DFT results

P_Ni substitution at the Σ3 (111)[1-10] STGB in CsCl-type NiAl, solute coverage of 7.04 nm⁻² by r²SCAN (remark: the solute changed the boundary's structure) => nearest-neighbor P-Ni distance (shortest) 2.19 angstrom, nearest-neighbor P-Al distance (shortest) 2.70 angstrom, Bader charge of the P solute -1.51 e, expansion normal to the boundary relative to the clean boundary 0.76 angstrom